Computed values

LDA predicts that CaBi2O4 (space group R-3m) has a lowest Γ-point phonon frequency excluding acoustic modes (imaginary reported as negative) of 42.37 cm^-1.

EAM (force field) gives Co2NiCu (space group I-4m2) a lowest Γ-point phonon frequency excluding acoustic modes (imaginary reported as negative) of 195.5 cm^-1.

SevenNet-l3i5 (machine-learned potential) predicts that Hf3BSe3 (space group P21/m) has a lowest Γ-point phonon frequency excluding acoustic modes (imaginary reported as negative) of 52.66 cm^-1.

PET-OMat-S (machine-learned potential) predicts that NiAu4Cu5 (space group P4/mmm) has a lowest Γ-point phonon frequency excluding acoustic modes (imaginary reported as negative) of 41.03 cm^-1.